Computed values

We ran r²SCAN on a (11-20)-oriented cadmium tin arsenide surface [R-3m, #166] (thickness t = 8.0 Å) and found that its surface energy γ is 0.5 J/m^2.
We ran r2SCAN+rVV10 on a neutral Sn-on-Ge antisite in SnGeO2 [P4/nmm, #129] (32 atoms per supercell) and found that its calculated largest Eg near the Fermi energy is 0.620 eV and its calculated highest occupied to lowest unoccupied eigenvalue gap is 0.620 eV.
We ran PBE+D3(BJ) on BiSbSeTe2 [R3m, #160] and found that its V/N is 30 Å3/atom.
When a C-for-N substitution (site 1 of 2) in beta-silicon nitride (1 in every 16 substituted) is calculated with GGA-PBEsol, the unit-cell parameter a is 7.690 angstrom, the c lattice constant is 2.906 angstrom, the doped-site bond distance d_avg, averaged over the 3 nearest neighbours is 1.815 angstrom and the volume change per atom is 1.432 %.
We ran HSE on Mg3CdO4 [Pm-3m, #221] and found that its calculated band-gap energy is 2.6 eV.
We ran PBE+D3(BJ)-ATM on a (110)-oriented rock-salt potassium chloride surface [Fm-3m, #225] (thickness t = 15.8 Å) and found that its calculated band-gap energy is 4.4 eV. As measured, bulk KCl (NaCl type, Fm-3m) has a band gap of 8.5 eV.
We ran GGA-PBE on the (11-20) surface of SrSnMoO6 [P312] (5.3 Å film) and found that its calculated min. direct gap is 1.569 eV.
When the (110) surface of RuIrGeSi [P4mm] (4.1 Å film) is calculated with GGA-PBEsol, the mean NN distance is 2.518 angstrom, the distance between the top and bottom atomic planes of the slab is 2.209 angstrom and the shortest nearest-neighbor distance is 2.466 angstrom.